Calculated properties

formula  symmetry  case  method  result
B1 yttrium phosphide  -  -  DFT-PBE  density of states N(E) averaged over approximately EF ± 0.2 eV 0.106 states/eV per atom; Voigt–Reuss–Hill shear modulus 59.16 GPa; polycrystalline Young's modulus (Hill) 144.3 GPa; single-crystal elastic constant C11 199.9 GPa; single-crystal elastic constant C12 28.55 GPa; single-crystal elastic constant C44 45.98 GPa
SnSb (tin antimonide)  P4/mmm  -0.75% strain applied along the [110] axis  DFT-PBE  density of states N(E) averaged over approximately EF ± 0.2 eV 0.566 states/eV per atom; total energy per atom referenced to zero strain 0.141 meV atom⁻¹; applied uniaxial stress (σ > 0 for tension) -0.156 GPa